First-principles data

Q: What does DFT-PBE give for the (100) surface of orthorhombic PtGe (8.7 Å film)?
A: The DOS within ~0.2 eV of E$_F$ is 0.451 states/eV per atom.

Q: What does DFT-PBEsol give for Si$_2$GeC (space group P$\bar{4}$m2, #115)?
A: The mass density is 3.907 g/cm3, the average nearest-neighbor distance is 2.059 angstrom, the Ge–neighbour distance averaged over the 4 closest atoms is 2.333 angstrom and the C–neighbour distance averaged over the 4 closest atoms is 1.967 angstrom.

Q: What does HSE06@PBE give for nitrogen replacing oxygen (site 2 of 3) in Ta$_2$O$_5$ (space group Cmmm, #65) (5% N) (remark: doubtful)?
A: The calculated widest band gap in the vicinity of the Fermi level is 2.161 eV.
As measured, undoped Ta2O5 (phase not stated) has a band gap of 3.9 eV.

Task: estimate the DFT-PBEsol result for the (11$\bar{2}$0) surface of HfTaNb$_2$N$_4$ (space group P3m1, #156) (6.0 Å film).
Answer: workfunction 3.57 eV